Computed values

two-atom system of uncharged H and Ag in free space, lowest electronic state found, spin-unrestricted by scalar-relativistic r2SCAN -> 2M_S at R = 1.2 Å 0.00, 2M_S at R = 1.3 Å 0.00